DFT results

- sodium lutetium fluoride (NaLuF$_{4}$) [I4$_{1}$/amd]: DFT (r2SCAN) ρ 6.02 g/cm^3, formation energy ΔE$_{cp}$ relative to the most competing phases 19 meV atom⁻¹
- Co$_{3}$BeB$_{4}$ [Pm]: DFT (PBE) ρ 6.22 g/cm^3, formation energy ΔE$_{cp}$ relative to the most competing phases 35 meV atom⁻¹, cohesive energy E$_{c}$ 5.75 eV per atom, N(E$_{F}$) 0.43 per eV per atom
- iron oxyhydroxide (FeO(OH)) [I4/m]: r2SCAN+U ρ 3.52 g/cm^3, formation energy ΔE$_{cp}$ relative to the most competing phases 56 meV atom⁻¹ [expt.: density 3.555 g/cm³ (akaganeite (β), calculated from X-ray cell)]
- Zr4SiSb2 [I4/mcm]: DFT (PBE) ρ 6.71 g/cm^3, formation energy ΔE$_{cp}$ relative to the most competing phases 67 meV atom⁻¹, cohesive energy E$_{c}$ 5.71 eV per atom, N(E$_{F}$) 0.91 per eV per atom